Simulation summary

When the Ni₃InAl₂ (110) surface (P4/mmm, no. 123) (6.2 Å film) is calculated with HSE06 (remark: doubtful: it includes the strain energy of another functional's geometry), the specific surface energy is 1.5 J/m².